According to rev-vdW-DF2, Ru(Me-amd)2 adsorbed on Al/Ru-terminated RuAl(110) (Me-amd: N,N'-dimethylacetamidinate) has a minimum adsorbate–surface Ru–Al distance of 2.28 Å, a minimum Ru-Ru bond length between adsorbate and surface of 2.99 Å, a minimum adsorbate–surface N–Ru distance of 2.08 Å, a minimum adsorbate–surface C–Ru distance of 2.19 Å, a longest Ru–N bond in the adsorbed species of 2.12 Å and a longest C–N bond in the adsorbed species of 1.47 Å.